Simulation summary

* Al7Ni3MoW (P312), fixed WMoPt3Al7 cell: PBE theoretical electronic band gap 0.00 eV
* Mn2CaPAs (P3m1), under 2 GPa: r2SCAN+rVV10 theoretical electronic band gap 0.00 eV